First-principles data

orthorhombic FeNiAu [Imm2, orthorhombic] / DFT-r2SCAN / interband ε2 (0.5 eV): 39 / interband ε2 (0.75 eV): 27 / interband ε2 (1 eV): 22 / interband ε2 (1.25 eV): 23 / interband ε2 (1.5 eV): 29 / interband ε2 (2 eV): 24
CsCaIrCl6 [P312] / r2SCAN+rVV10 / nearest neighbours (Ir–Cl): 2.36 Å / nearest neighbours (Ca–Cl): 2.71 Å / nearest neighbours (Cs–Cl): 3.41 Å
tetragonal potassium tetrabromoplatinate(II) [P4/mmm, tetragonal] / r2SCAN+rVV10 / shear modulus: 8.7 GPa / Young's modulus: 22.0 GPa / Poisson ratio: 0.26 / density: 4.33 g/cm³ / hydrostatic bulk modulus: 15.1 GPa / universal anisotropy index: 0.48
orthorhombic Cl3F [Cmc21, orthorhombic] / r2SCAN+rVV10 shifted to the HSE06 gap / onset of direct absorption at 1 per μm: 4.17 eV / calculated onset above band gap: 0.37 eV / onset of direct absorption at 10 per μm: 4.52 eV / direct absorption at 589 nm: 0.00 per μm / efficiency of an ideal solar cell 0.5 μm thick by direct absorption: 0.0 %
rhombohedral CsLi2HoI6 [R-3, rhombohedral] / r2SCAN+rVV10 / electron density of states mass: 5.4 m_e / effective density of conduction states at 300 K: 3.1e+20 per cm³ / distance to the next conduction band: 0.01 eV / hole mass: 1.9 m_e / hole density of states mass: 4.5 m_e / effective density of valence states at 300 K: 2.4e+20 per cm³
Ag2ZnAlF7 weberite / GW (G₀W₀@r2SCAN) / calculated band gap: 5.46 eV
Sc2Co6B [I4/mmm] / DFT-r2SCAN / nearest neighbours (Co–B): 1.96 Å / nearest neighbours (Sc–Co): 2.60 Å
Sr2MgPd3As4 [P-4m2] / DFT-r2SCAN / absorption of a small sphere in water (400 to 700 nm): 25 μm²/μm³ / absorption of a small sphere in water (700 to 1350 nm): 8.6 μm²/μm³
catamarcaite (Cu6GeWS8) / DFT-r2SCAN / shear modulus: 28.6 GPa / Young's modulus: 75.0 GPa / Poisson ratio: 0.31 / density: 4.91 g/cm³ / hydrostatic bulk modulus: 66.2 GPa / universal anisotropy index: 0.11 [experimental value: density = 4.892 g/cm³ (catamarcaite, hexagonal, calculated from X-ray cell)]
Nb3V3Rh2 [Pmm2] / DFT-r2SCAN / volume: 15.3 Å³ per atom
monoclinic TlCoCrSe3 [P21/m, monoclinic] / r2SCAN shifted to the HSE06 gap / refractive index at long wavelengths: 3.21 / electronic permittivity: 10.3 / refractive index at 589 nm: 3.61 / birefringence at long wavelengths: 0.298 / birefringence at 589 nm: 0.519 / onset of direct absorption at 1 per μm: 1.19 eV
cubic BiCu3Mn4O12 [Im-3, cubic] / r2SCAN+U / volume: 9.7 Å³ per atom
tetragonal Sc2PdAl [P4/mmm, tetragonal] / DFT-r2SCAN / mean Bader charge (Sc): 1.47 e / mean Bader charge (Pd): -1.76 e / mean Bader charge (Al): -1.17 e
Zn2Cr2O7 [C2/c] / r2SCAN+U / elastic constant (C46): 2.7 GPa
monoclinic SrCa7Mn7TiO22 [Cm, monoclinic] / DFT-HSE06 / calculated gap of one spin: 2.77 eV
monoclinic Ca2SnIrO6 [P21/c, monoclinic], Ir-193 Mossbauer data / DFT-r2SCAN / isomer shift against Ir metal (Ir): -1.30 mm/s
tetragonal CoAgZn6 [P4/mmm, tetragonal] / DFT-r2SCAN / net moment: 0.17 μB per atom
orthorhombic MgPd3Ag2 [Cmmm, orthorhombic] / DFT-r2SCAN / volume: 15.9 Å³ per atom
monoclinic EuY3S6 [P21/m, monoclinic] / DFT-r2SCAN / mean Bader basin volume (Eu): 18.3 Å³ / mean Bader basin volume (Y): 14.5 Å³ / mean Bader basin volume (S): 29.3 Å³
orthorhombic Sn3Bi2 [Immm, orthorhombic] / r2SCAN+rVV10 / states at Fermi level with spin-orbit coupling: 0.45 per eV per atom
tetragonal YPt2Ag [P4/mmm, tetragonal] / DFT-r2SCAN / field gradient Vzz (Y): -4.20 ×10²¹ V/m² / field gradient's asymmetry (Y): 0.00 / field gradient Vzz (Ag): -7.38 ×10²¹ V/m² / field gradient's asymmetry (Ag): 0.00
BaIn2Si2 [Cmcm] / DFT-r2SCAN / energy of formation: -0.33 eV per atom
orthorhombic ordered V5Ge1.5Si1.5 [Fmm2, orthorhombic] / DFT-r2SCAN / elastic constant (C44): 150 GPa / elastic constant (C55): 103 GPa / elastic constant (C66): 102 GPa
orthorhombic Ag2SbTe3 [Immm, orthorhombic] / r2SCAN+rVV10 / band centre from the Fermi level (filled shells, Te 5s): -11.33 eV / electrons per atom (filled shells, Te 5p): 4.4 / band centre from the Fermi level (filled shells, Te 5p): -2.91 eV
Mg2CoGa3 [Cmcm] / DFT-r2SCAN / resistivity times mean free path along worst axis: 31.2 ×10⁻¹⁶ Ω m²
orthorhombic HfZr2Rh5 [Pbam, orthorhombic] / DFT-r2SCAN / reflectance (450 nm): 50 % / reflectance (550 nm): 52 % / reflectance (633 nm): 56 % / reflectance (650 nm): 57 %
trigonal CsGeSbBr6 [P312, trigonal] / r2SCAN+rVV10 / electron mass (in the ab plane): 0.70 m_e / electron mass (along c): 1.7 m_e
CuGa2Se3Cl [Cm] / r2SCAN+rVV10 / mean Bader basin volume (Cu): 15.1 Å³ / mean Bader basin volume (Ga): 14.2 Å³ / mean Bader basin volume (Se): 30.5 Å³ / mean Bader basin volume (Cl): 29.9 Å³
Na2Co(CO3)(SO4) [P21] / DFT-HSE06 / sizes of the largest moments within atomic spheres (Co): 2.60 μB
TlLuSe2 [R-3m] / r2SCAN+rVV10 / bulk modulus: 48 GPa
monoclinic Cu5Cr2O2(PO4)4 [C2/m, monoclinic] / r2SCAN+U / field gradient Vzz (Cr): -3.42 ×10²¹ V/m² / field gradient's asymmetry (Cr): 0.59 / quadrupole coupling size (Cr): 12.4 MHz / highest NQR line (Cr): 6.56 MHz
orthorhombic Cs2Ni2PtSe4 [Fmmm, orthorhombic] / DFT-r2SCAN / r2SCAN gap without the coupling: 1.05 eV